DFT results

When Br on the Te site (next to 6 Pb) in trigonal Pb2SnSTe2 in P3m1 (1 in 8) is calculated with TASK (remark: doubtful), the total magnetization of the cell is 0.000 μ_B and the largest atomic spin magnetic moment is 0.000 μ_B.

When Ru on the Y site in rock salt YN (25% Ru) is calculated with WC, the total magnetization of the cell is 1 μ_B and the largest atomic spin magnetic moment is 0.609 μ_B.

We ran LDA on Fe on the Ga site in tetragonal Ga2S2Te in I41md (1 in 16) and found that its total magnetization of the cell is 5 μ_B and its largest atomic spin magnetic moment is 3.645 μ_B.

We ran r2SCAN on N on the O site (site 1 of 4) in monoclinic MgNiP2O7 in C2 (1 in 21) and found that its total magnetization of the cell is 6.999 μ_B and its largest atomic spin magnetic moment is 1.753 μ_B.

When a neutral W vacancy in monoclinic WCl4 in C2/m (40-atom cell) is calculated with rVV10, the total magnetization of the cell is 0.000 μ_B and the largest atomic spin magnetic moment is 0.118 μ_B.

We ran r²SCAN+rVV10 on Ni on the Fe site in monoclinic FeAsO4 in P21/c (1 in 8) (remark: not the ground state; doubtful: a missing or small moment may come from starting with too little spin, or none) and found that its total magnetization of the cell is 36 μ_B.

We ran r²SCAN+rVV10 on Pt substituting for Ag (next to 3 Te) in Rb2Ag2SeTe in P-6m2 (1 in 8) (remark: doubtful: the moment doesn't fit the electron count, so bands are partly filled on this k-mesh) and found that its total magnetization of the cell is 0.556 μ_B and its largest atomic spin magnetic moment is 0.179 μ_B.

We ran HLE16 on V substituting for Zr in a sheet of ZrS2 (6.25% V) and found that its total magnetization of the cell is 1 μ_B and its largest atomic spin magnetic moment is 1.798 μ_B.